DFT results

| formula | case | functional | remark | result |
|---|---|---|---|---|
| pair of neutral F and Mn atoms in vacuum | zero of energy at infinitely separated atoms, lowest electronic state obtained | scalar-relativistic LDA | not checked against measurements | interatomic potential at 0.9 Å 44.96 eV; interatomic potential at 1 Å 25.96 eV; interatomic potential at 1.1 Å 13.93 eV; interatomic potential at 1.2 Å 5.296 eV; interatomic potential at 1.3 Å 0.055 eV; interatomic potential at 1.4 Å -2.943 eV |
| MoCl5(a) → MoCl4(a) + Cl(a) on the Si-terminated (110) face of Mo3Si | - | rev-vdW-DF2 | this method missed its lab check; the saddle has no imaginary mode on a rigid slab; it probably has a faster way to split | activation energy (E_a) relative to the adsorbed reactant state 0.19 eV; saddle-point energy with respect to the gaseous reactant -3.53 eV |
| reaction [Mg(NH3)(OH)(H2O)4]⁺ (octahedral, singlet) → [Mg(NH3)(OH)(H2O)3]⁺ (trigonal bipyramidal, singlet) in water | balancing H2O in the liquid state | ωB97M-V/SMD//B3LYP-D4 with no outer waters | not checked against measurements | standard Gibbs energy change (ΔG°, 25 °C) 9.2 kJ/mol |
| SiO2(101) surface (α-cristobalite) bearing 4.9 OH/nm² as single silanols | reaction O-Mo(NtBu)2(NMe2)* → O-Mo(NtBu)(NMe2)(NH)* + Me2C=CH2 (alkene elimination; following O-H* + Mo(NtBu)2(NMe2)2 → O-Mo(NtBu)2(NMe2)* + HNMe2; the grafted Mo is bonded to one O of the surface), 1.63 nm² surface cell | ωB97M-V//r2SCAN+rVV10 | not checked against measurements | reaction energy with products at infinite separation 2.14 eV; ΔE_r at the best site identified, products at infinite separation 1.28 eV; reaction energy with products still adsorbed 1.57 eV; ΔE_des of the gaseous product 0.57 eV |
| ReI4⁺ + I dissociation channel of the isolated, rearranged ReI5⁺ ion | - | ωB97M-V//ωB97X-D3(BJ) | not checked against measurements; a ground state's spin is unsure | fragmentation energy at 0 K 0.52 eV |
| pair of neutral Ar and Zr atoms in vacuum | lowest-energy electronic solution found, interaction potential in units of the bare nucleus–nucleus Coulomb energy | scalar-relativistic r2SCAN | not checked against measurements | interatomic screening function at 0.25 Å separation 0.189; interatomic screening function at 0.3 Å separation 0.149; interatomic screening function at 0.35 Å separation 0.121; interatomic screening function at 0.4 Å separation 0.0982; interatomic screening function at 0.45 Å separation 0.0785; interatomic screening function at 0.5 Å separation 0.0638 |
| dissociation step Rh(CO)4(ad) → Rh(CO)3(ad) + CO(ad) on Rh(111) precovered with 4.0 × 10¹⁴ CO/cm² | surface cell area 1.01 nm² | harmonic transition-state theory on r2SCAN+rVV10//rev-vdW-DF2 | the same calculation in rev-vdW-DF2 missed its lab check on clean surfaces' barriers; the slab's lower magnetic state isn't used | log10(k_rev/s⁻¹) at 300 °C, per site at unit coverages 6.8 |
| the gas-phase protolysis Al(CH3)3 + (CH3)3CNH2 → Al((CH3)3CNH)(CH3)2 + CH4 | - | PW6B95-D3(BJ)//ωB97X-D3(BJ) | the same calculation in ωB97M-V missed its lab check on activation energies | H(TS) − H(separated reactants) at 298 K on the singlet (S = 0) surface 12.5 kJ/mol |